| Formula | Space group | Case | Functional | Result |
|---|---|---|---|---|
| CdSrF₄ | I4₁/a | on the lattice of SrZnF4 | PBEsol | calculated bandgap energy 4.28 eV |
| GaLiSe₂ | P4̄m2 | - | PET-MAD-S 1.6 (machine-learned potential) | ΔE_f -1.04 eV/atom |